According to r²SCAN, an O atom (neighbours Ga at 1.85 Å (which has 5 O), Ga at 1.88 Å (4 O), Ga at 1.90 Å (4 O); 2.42 Å from the defect) at an O vacancy holding one H (charge -1; as H on metal; the missing O was bonded to 4 Ga; nearest metals Ga at 1.9 Å, Ga at 2.1 Å, Ga at 2.2 Å, Ga at 2.3 Å and Ga at 3.2 Å) in Ga$_2$O$_3$ (amorphous) (remark: such values missed their lab check; a learned potential made the glass; metals trap two of the electrons, and in HSE06 such forms are almost never as stable as charge +1) has an electric quadrupole coupling constant C_Q of the O-17 nucleus of 7.38 MHz and an asymmetry η$_Q$ of the quadrupole coupling tensor of 0.14.
At the LAK on r2SCAN geometries level, an O atom (bonded to 2 In and 2 Ga at 1.86 to 2.41 Å) in amorphous InGaZnO_x (In/Ga/Zn molar ratio 1/2/1) (quenched, defect-free, sample ID 2) (remark: such values missed their lab check; a learned potential made the glass) shows an electric quadrupole coupling constant C_Q of the O-17 nucleus of -1.46 MHz.
At the HSE06 on r2SCAN geometries level, an O atom (bonded to 1 Ga and 2 Zn; 3.57 Å from the defect) at an O vacancy (charge 0; the missing O was bonded to 2 In and 1 Zn; nearest metals Zn at 1.7 Å, In at 1.9 Å, In at 2.4 Å, Zn at 2.9 Å and Zn at 3.1 Å) in a-InGaZnO$_4$ obtained at a quenching rate of 270 K ps⁻¹ (remark: such values missed their lab check; a learned potential made the glass) shows an electric quadrupole coupling constant C_Q of the O-17 nucleus of 5.36 MHz.
At the r²SCAN level, an O atom (bonded to 3 In and 1 Ga; to 2 In and 1 Ga without the defect; 2.81 Å from the defect) at an O vacancy holding one H (charge +1; as H on metal; the missing O was bonded to 4 In; nearest metals In at 2.1 Å, In at 2.2 Å, In at 2.3 Å, Ga at 3.3 Å and In at 3.6 Å) in a-In-Ga-O (cation ratio In:Ga = 1:2) (remark: such values missed their lab check; a learned potential made the glass) shows an electric quadrupole coupling constant C_Q of the O-17 nucleus of 5.39 MHz and an asymmetry η$_Q$ of the quadrupole coupling tensor of 0.31.
At the r2SCAN with semicore states level, an O atom (bonded to 3 In at 2.03 to 2.08 Å) in amorphous InGaZnO_x (In/Ga/Zn molar ratio 4/2/3) (quenched, defect-free, sample ID 1) (remark: such values missed their lab check; a learned potential made the glass) shows an electric quadrupole coupling constant C_Q of the O-17 nucleus of 4.36 MHz.
At the r²SCAN level, an O atom (bonded to 3 In; 2.92 Å from the defect) at interstitial H (charge -1; as a hydroxyl; nearest metals In at 2.7 Å, In at 2.7 Å, In at 2.8 Å, In at 3.0 Å and In at 3.1 Å) in amorphous In2O3 (remark: such values missed their lab check; a learned potential made the glass; it may ionize in a larger cell; metals trap two of the electrons, and in HSE06 such forms are almost never as stable as charge +1) shows an electric quadrupole coupling constant C_Q of the O-17 nucleus of 4.02 MHz and an asymmetry η$_Q$ of the quadrupole coupling tensor of 0.57.
At the r²SCAN level, an O atom (bonded to 3 In at 2.03 to 2.13 Å) in amorphous InGaZnO_x (In/Ga/Zn molar ratio 1/1/2) (quenched, defect-free, sample ID 1) (remark: such values missed their lab check; a learned potential made the glass) shows an electric quadrupole coupling constant C_Q of the O-17 nucleus of 5.81 MHz and an asymmetry η$_Q$ of the quadrupole coupling tensor of 0.38.
At the r2SCAN with semicore states level, an O atom (bonded to 2 In and 1 Ga at 1.86 to 2.12 Å) in amorphous In-Ga-Zn oxide (In:Ga:Zn = 4:1:1) (defect-free, quenched sample 1) (remark: such values missed their lab check; a learned potential made the glass) shows an electric quadrupole coupling constant C_Q of the O-17 nucleus of 4.95 MHz.
According to r²SCAN, an O atom (bonded to 3 In and 1 Ga at 1.83 to 2.60 Å) (the lower in coupling of 2 such) in a-In-Ga-O (cation ratio In:Ga = 2:1) (quenched, defect-free, sample ID 2) (remark: such values missed their lab check; a learned potential made the glass) has an electric quadrupole coupling constant C_Q of the O-17 nucleus of -3.93 MHz and an asymmetry η$_Q$ of the quadrupole coupling tensor of 0.75.
At the r²SCAN level, an O atom (bonded to 4 Zn; 3.20 Å from the defect) at an O vacancy holding one H (charge -1; as H on metal; the missing O was bonded to 2 Ga and 2 Zn; nearest metals Ga at 1.3 Å, Zn at 1.8 Å, Zn at 2.1 Å, Zn at 3.2 Å and Zn at 3.4 Å) in amorphous Ga-Zn oxide (Ga:Zn = 1:1) (remark: such values missed their lab check; a learned potential made the glass; metals trap two of the electrons, and in HSE06 such forms are almost never as stable as charge +1) shows an electric quadrupole coupling constant C_Q of the O-17 nucleus of 0.92 MHz and an asymmetry η$_Q$ of the quadrupole coupling tensor of 0.80.
At the r²SCAN level, an O atom (bonded to 1 Ga and 3 Zn; 3.12 Å from the defect) at an O vacancy holding one H (charge +1; as H on metal; the missing O was bonded to 1 Ga and 3 Zn; nearest metals Ga at 1.7 Å, Zn at 1.9 Å, Zn at 2.5 Å, Zn at 2.6 Å and Zn at 3.2 Å) in amorphous InGaZnO_x (In/Ga/Zn molar ratio 1/1/4) (remark: such values missed their lab check; a learned potential made the glass; includes a lasting rearrangement of the glass) shows an electric quadrupole coupling constant C_Q of the O-17 nucleus of 3.25 MHz and an asymmetry η$_Q$ of the quadrupole coupling tensor of 0.49.
At the r2SCAN with semicore states level, an O atom (bonded to 1 In and 3 Zn at 1.92 to 2.13 Å) (the lower in coupling of 2 such) in a-In-Zn-O (cation ratio In:Zn = 1:5) (quenched, defect-free, sample ID 2) (remark: such values missed their lab check; a learned potential made the glass; the sign means little, as η is near 1) shows an electric quadrupole coupling constant C_Q of the O-17 nucleus of -1.37 MHz.
According to LAK on r2SCAN geometries, an O atom (bonded to 1 Ga and 3 Zn; 3.45 Å from the defect) at an O vacancy holding one H (charge +1; as H on metal; the missing O was bonded to 1 In, 1 Ga and 2 Zn; nearest metals Ga at 1.8 Å, Zn at 1.9 Å, In at 2.4 Å, Zn at 2.6 Å and Ga at 3.6 Å) in amorphous InGaZnO_x (In/Ga/Zn molar ratio 1/3/2) (remark: such values missed their lab check; a learned potential made the glass) has an electric quadrupole coupling constant C_Q of the O-17 nucleus of -2.72 MHz.
At the LAK on r2SCAN geometries level, an O atom (bonded to 3 In and 1 Zn; 3.63 Å from the defect) at an O vacancy holding two H (charge +2; as one H on metal and a hydroxyl; the missing O was bonded to 2 In and 1 Zn; nearest metals Zn at 1.9 Å, In at 2.0 Å, In at 2.3 Å, In at 3.2 Å and In at 3.4 Å) in amorphous In-Zn oxide (In:Zn = 1:1) (remark: such values missed their lab check; a learned potential made the glass) shows an electric quadrupole coupling constant C_Q of the O-17 nucleus of 1.60 MHz.
According to LAK on r2SCAN geometries, an O atom (bonded to 1 Ga and 3 Zn; 3.73 Å from the defect) at interstitial H (charge +1; as a hydroxyl; nearest metals Ga at 2.4 Å, Zn at 2.5 Å, Zn at 2.5 Å, Ga at 2.7 Å and Ga at 2.8 Å) in a-Ga-Zn-O (cation ratio Ga:Zn = 2:1) (remark: such values missed their lab check; a learned potential made the glass) has an electric quadrupole coupling constant C_Q of the O-17 nucleus of 2.33 MHz.
At the LAK on r2SCAN geometries level, an O atom (bonded to 3 In and 1 Ga; 3.05 Å from the defect) at an O vacancy holding one H (charge +1; as H on metal; the missing O was bonded to 4 In; nearest metals In at 2.2 Å, In at 2.3 Å, In at 2.4 Å, In at 2.5 Å and In at 3.7 Å) in amorphous In-Ga oxide (In:Ga = 1:1) (remark: such values missed their lab check; a learned potential made the glass) shows an electric quadrupole coupling constant C_Q of the O-17 nucleus of 1.71 MHz.
At the HSE06 on r2SCAN geometries level, an O atom (neighbours In at 2.05 Å (which has 6 O), In at 2.14 Å (5 O), In at 2.17 Å (4 O); 2.58 Å from the defect) at an O vacancy holding two H (charge 0; as two H on metals; the missing O was bonded to 2 In and 2 Zn; nearest metals In at 2.2 Å, In at 2.2 Å, Zn at 2.6 Å, Zn at 3.1 Å and In at 3.7 Å) in amorphous InGaZnO_x (In/Ga/Zn molar ratio 2/1/2) (remark: such values missed their lab check; a learned potential made the glass; the sign means little, as η is near 1) shows an electric quadrupole coupling constant C_Q of the O-17 nucleus of 3.95 MHz and an asymmetry η$_Q$ of the quadrupole coupling tensor of 0.86.
According to r2SCAN with semicore states, an O atom (bonded to 2 In and 2 Zn at 2.00 to 2.18 Å) in amorphous InGaZnO_x (In/Ga/Zn molar ratio 2/1/1) (quenched, defect-free, sample ID 5) (remark: such values missed their lab check; a learned potential made the glass) has an electric quadrupole coupling constant C_Q of the O-17 nucleus of -2.62 MHz.
According to r²SCAN, an O atom (bonded to 2 In and 1 Ga at 1.86 to 2.20 Å) in amorphous In-Ga-Zn oxide (In:Ga:Zn = 2:2:1) (defect-free, quenched sample 7) (remark: such values missed their lab check; a learned potential made the glass) has an electric quadrupole coupling constant C_Q of the O-17 nucleus of 5.05 MHz and an asymmetry η$_Q$ of the quadrupole coupling tensor of 0.62.
At the r²SCAN level, an O atom (bonded to 1 In and 3 Zn; 3.40 Å from the defect) at interstitial H (charge -1; as a hydroxyl; nearest metals Zn at 2.5 Å, Zn at 2.6 Å, In at 2.7 Å, Ga at 3.0 Å and Zn at 3.0 Å) in amorphous InGaZnO_x (In/Ga/Zn molar ratio 1/3/6) (remark: such values missed their lab check; a learned potential made the glass; it may ionize in a larger cell; metals trap two of the electrons, and in HSE06 such forms are almost never as stable as charge +1; includes a lasting rearrangement of the glass) shows an electric quadrupole coupling constant C_Q of the O-17 nucleus of -2.59 MHz and an asymmetry η$_Q$ of the quadrupole coupling tensor of 0.56.
According to r2SCAN with semicore states, an O atom (bonded to 2 In and 2 Zn at 2.01 to 2.23 Å) in amorphous InGaZnO_x (In/Ga/Zn molar ratio 3/1/2) (quenched, defect-free, sample ID 7) (remark: such values missed their lab check; a learned potential made the glass) has an electric quadrupole coupling constant C_Q of the O-17 nucleus of 1.57 MHz.
According to HSE06 on r2SCAN geometries, an O atom (bonded to 2 In and 1 Ga; 3.27 Å from the defect) at an O vacancy (charge 0; the missing O was bonded to 3 In and 1 Zn; nearest metals In at 1.7 Å, In at 1.8 Å, In at 2.7 Å, Zn at 2.7 Å and In at 3.6 Å) in amorphous InGaZnO_x (In/Ga/Zn molar ratio 5/1/3) (remark: such values missed their lab check; a learned potential made the glass) has an electric quadrupole coupling constant C_Q of the O-17 nucleus of 3.70 MHz.
At the LAK on r2SCAN geometries level, an O atom (bonded to 3 In at 2.03 to 2.10 Å) in amorphous In-Ga oxide (In:Ga = 3:1) (defect-free, quenched sample 4) (remark: such values missed their lab check; a learned potential made the glass) shows an electric quadrupole coupling constant C_Q of the O-17 nucleus of 4.88 MHz.
At the LAK on r2SCAN geometries level, an O atom (bonded to 1 In, 2 Ga and 1 Zn; 2.69 Å from the defect) at interstitial H (charge -1; as H on metal; nearest metals Ga at 1.6 Å, Ga at 2.5 Å, In at 2.7 Å, Ga at 2.9 Å and Ga at 3.4 Å) in amorphous InGaZnO_x (In/Ga/Zn molar ratio 1/4/1) (remark: such values missed their lab check; a learned potential made the glass; usually not the lowest form at this charge) shows an electric quadrupole coupling constant C_Q of the O-17 nucleus of 4.92 MHz.
According to r²SCAN, an O atom (bonded to 3 In; 3.48 Å from the defect) at an O vacancy (charge 0; the missing O was bonded to 3 In and 1 Ga; nearest metals In at 1.7 Å, Ga at 1.7 Å, In at 2.6 Å, In at 2.8 Å and In at 3.5 Å) in amorphous InGaZnO_x (In/Ga/Zn molar ratio 3/1/1) (remark: such values missed their lab check; a learned potential made the glass) has an electric quadrupole coupling constant C_Q of the O-17 nucleus of 5.77 MHz and an asymmetry η$_Q$ of the quadrupole coupling tensor of 0.49.
According to LAK on r2SCAN geometries, an O atom (bonded to 2 In and 3 Zn; 2.70 Å from the defect) at an O vacancy (charge +2; the missing O was bonded to 2 In and 2 Zn; nearest metals In at 2.2 Å, Zn at 2.5 Å, Zn at 2.5 Å, In at 2.7 Å and In at 3.2 Å) in a-In-Zn-O (cation ratio In:Zn = 1:3) (remark: such values missed their lab check; a learned potential made the glass) has an electric quadrupole coupling constant C_Q of the O-17 nucleus of 1.63 MHz.
At the LAK on r2SCAN geometries level, an O atom (bonded to 4 In; 2.96 Å from the defect) at an O vacancy holding two H (charge 0; as two H on metals; the missing O was bonded to 4 In and 1 Zn; nearest metals Zn at 1.7 Å, In at 2.4 Å, In at 2.6 Å, In at 2.7 Å and In at 2.7 Å) in a-In-Zn-O (cation ratio In:Zn = 5:1) (remark: such values missed their lab check; a learned potential made the glass) shows an electric quadrupole coupling constant C_Q of the O-17 nucleus of -1.85 MHz.
According to r²SCAN, an O atom (of a hydroxyl; neighbours Ga at 1.89 Å (which has 5 O), Ga at 1.90 Å (5 O); H at 1.004 Å; 1.0 Å from the defect) at interstitial H (charge +1; as a hydroxyl; nearest metals Zn at 2.4 Å, Ga at 2.6 Å, Ga at 2.6 Å, Zn at 2.8 Å and Zn at 2.8 Å) in a-Ga-Zn-O (cation ratio Ga:Zn = 5:1) (remark: such values missed their lab check; a learned potential made the glass; the sign means little, as η is near 1) has an electric quadrupole coupling constant C_Q of the O-17 nucleus of 5.46 MHz and an asymmetry η$_Q$ of the quadrupole coupling tensor of 1.